Computed values

DFT (r2SCAN) run on rhombohedral Pb4SnSe2Te3 in R3m, under biaxial strain of -4.5% in the (0001) plane, other dimensions fixed finished: mean distance to the nearest neighbour = 3.061 Å, shortest distance from Sn to its first shell of neighbours = 3.076 Å, longest distance from Sn to its first shell of neighbours = 3.082 Å
DFT (r2SCAN) run on tetragonal sodium aluminate (NaAlO2) in I-42d, using the NaGaO2 cell parameters finished: mean distance to the nearest neighbour = 1.943 Å, mean distance from the Al site to its 4 nearest neighbours = 1.778 Å
DFT (r2SCAN) run on orthorhombic magnesium zinc oxide MgZnO2 in Pmmn, under biaxial strain of +3% in the (100) plane, other dimensions fixed finished: mean distance to the nearest neighbour = 2.140 Å, shortest distance from Mg to its first shell of neighbours = 2.128 Å, longest distance from Mg to its first shell of neighbours = 2.180 Å
DFT (r2SCAN) run on monoclinic lead selenide Pb3Se4 in C2/m, using the Sn3Se4 cell parameters finished: mean distance to the nearest neighbour = 2.854 Å, mean distance from the Pb site to its 6 nearest neighbours = 2.927 Å
DFT (r2SCAN) run on B3PAsSb in P3m1, +1.6% uniaxial strain along [0001], other dimensions held finished: mean distance to the nearest neighbour = 2.061 Å, shortest distance from Sb to its first shell of neighbours = 2.179 Å, longest distance from Sb to its first shell of neighbours = 2.317 Å
DFT (PBEsol) run on rhombohedral bismuth gallium fluoride BiGaF6 in R-3 finished: mean distance to the nearest neighbour = 1.947 Å, lattice constant c = 14.43 Å, mean distance from the Ga site to its 6 nearest neighbours = 1.901 Å
HSE06+D3 run on monoclinic tellurium disulfide (TeS2) in C2, applied [001]–[010] shear of +4.5% finished: mean distance to the nearest neighbour = 2.175 Å, shortest distance from Te to its first shell of neighbours = 2.417 Å, longest distance from Te to its first shell of neighbours = 2.419 Å
DFT (PBEsol) run on CaYZn2Ge2 in P-3m1, on the lattice of CaYCu2Ge2 finished: mean distance to the nearest neighbour = 2.625 Å, mean distance from the Zn site to its 3 nearest neighbours = 2.431 Å
DFT (r2SCAN) run on Rh2PdZn3 in P4/mmm, +1% biaxial strain in the (100) plane, other dimensions held finished: mean distance to the nearest neighbour = 2.598 Å, shortest distance from Pd to its first shell of neighbours = 2.652 Å, longest distance from Pd to its first shell of neighbours = 2.652 Å
DFT (r2SCAN) run on orthorhombic hafnium zirconium vanadium nitride Hf2ZrVN4 in Pmmm, using the Hf2ZrTiN4 cell parameters finished: mean distance to the nearest neighbour = 2.213 Å, mean distance from the V site to its 6 nearest neighbours = 2.214 Å
rVV10 run on monoclinic In2PbGeTe2 in Cm, under biaxial strain of +3% in the (001) plane, other dimensions fixed finished: mean distance to the nearest neighbour = 2.854 Å, shortest distance from Ge to its first shell of neighbours = 2.703 Å, longest distance from Ge to its first shell of neighbours = 2.815 Å
DFT (r2SCAN) run on TiIr2In in I4/mmm, on the lattice of HfIr2In finished: mean distance to the nearest neighbour = 2.816 Å, mean distance from the Ti site to its 12 nearest neighbours = 2.895 Å
hybrid DFT (HSE06) run on orthorhombic tin silicide SnSi3 in Imm2, +1.6% axial strain along [001] at fixed cross-section finished: mean distance to the nearest neighbour = 2.428 Å, shortest distance from Si to its first shell of neighbours = 2.378 Å, longest distance from Si to its first shell of neighbours = 2.582 Å
DFT (r2SCAN) run on orthorhombic ruthenium lithium oxide RuLiO3 in Pmmm, using the RuAgO3 cell parameters finished: mean distance to the nearest neighbour = 1.986 Å, mean distance from the Li site to its 4 nearest neighbours = 2.287 Å
DFT (r2SCAN) run on tetragonal IrPt4 intermetallic in I4/m, +2% axial strain along [110] at fixed cross-section finished: mean distance to the nearest neighbour = 2.761 Å, shortest distance from Pt to its first shell of neighbours = 2.759 Å, longest distance from Pt to its first shell of neighbours = 2.855 Å
DFT (r2SCAN) run on cubic PtMn intermetallic in Pm-3m, using the NiMn cell parameters finished: mean distance to the nearest neighbour = 2.528 Å, mean distance from the Pt site to its 8 nearest neighbours = 2.528 Å